First-principles data

Calculations on In4GaP5 in R3m, rhombohedral with PET-OMat-S (machine-learned potential) yield an E_form of -0.2 eV per atom.

Calculations on MgZnGe2O4 in Pm, monoclinic with LDA (remark: doubtful: it includes the strain energy of another functional's geometry) yield an E_form of -1.7 eV per atom.

Calculations on rhombohedral LaGaO3 with revPBE+D3(BJ) (remark: doubtful: it includes the strain energy of another functional's geometry) yield an E_form of -2.8 eV per atom.

With SevenNet-l3i5+D3(BJ) (machine-learned potential), we obtain for InGaO3 in R-3, rhombohedral an E_form of -1.8 eV per atom.